First-principles data

r²SCAN+rVV10 with PBEsol's Born charges and ε∞ run on Ruddlesden-Popper phase Ca4Hf3O10, (001) film at 0% biaxial strain, space group P21/c, the ideal Ruddlesden-Popper cell's axes a ≤ b, single domain at 0 K and fixed strain (remark: not checked against measurements; the Ruddlesden-Popper cell can't hold tilts that may lower it) finished: lowest principal value of the static dielectric constant κ = 19.9, middle eigenvalue of ε_static = 23.2, largest principal static dielectric constant = 23.7
GGA-PBEsol run on perovskite NaTaO3, (110) film at +2% biaxial strain, space group Pna21, pseudocubic axes a ≤ b, single domain at 0 K and fixed strain (remark: the same calculation in r2SCAN+rVV10 missed its lab check; functionals disagree on how polar it is; the cell is polar, so this may be a frozen ferroelectric's response; the soft mode is very sensitive to the pseudopotentials) finished: lowest principal value of the static dielectric constant κ = 128, middle eigenvalue of ε_static = 147, largest principal static dielectric constant = 211